Calculated properties

compound & symmetry & method & remark & K0 [GPa] & observed \\
\hline
post-perovskite CaSnO3 & - & GGA-PBEsol & - & 141 & CaSnO3 (GdFeO3-type perovskite, Pnma): bulk modulus 163 GPa (isothermal, from high-pressure compression) \\
Ba4Zn2BiSb3 & Cm & PET-OMat-S (machine-learned potential) & - & 28 & - \\
Fe4CoNi11 & P4/mmm & PET-OMat-S (machine-learned potential) & - & 162 & - \\
Zr4TaS10 & C2/m & rVV10 & - & 41 & - \\
Ta5W4Pd & P4/mmm & EAM (force field) & - & 225 & - \\
HgAsP & R3m & GGA-PBEsol & - & 28 & - \\
FePd2Au & P4/mmm & r²SCAN & doubtful: it relaxed to a cell whose proportions differ from the given one's by over 8% & 168 & - \\
Sr3CaS2Cl4 & Pm & PET-OMat-S+D3(BJ) (machine-learned potential) & - & 24 & - \\
CdBe2HgTe4 & I-42m & r²SCAN & - & 49 & - \\
VCuAl & P4/nmm & GGA-PBEsol & - & 152 & - \\
Co2Pt7 & Fmmm & GGA-PBEsol & - & 271 & - \\
RbNaLiAsCl6 & R3 & SevenNet-l3i5+D3(BJ) (machine-learned potential) & - & 14 & - \\
B3PAsSb & Cm & MACE-MPA-0 (machine-learned potential) & - & 144 & - \\
In2Se & P21/m & GGA-PBEsol & - & 39 & - \\
HfZrMo2O10 & P-1 & CHGNet 0.3.0+D3(BJ) (machine-learned potential) & - & 40 & - \\
La4Fe4Si3Ge5 & Cm & SevenNet-0 (machine-learned potential) & - & 87 & - \\